Simulation summary

Compound  Space group  Case  Method  ρ0 [uOhm cm]  Residual resistivity per unit defect concentration [μΩ cm per % of sites]
TiN (titanium nitride)  #225  random substitution of nitrogen by sulfur, 24% of N sites, equivalent to 12.0 per 100 total lattice sites, no thermal vibrations, isotropic average  PBEsol + Kubo-Greenwood  88.0  7.3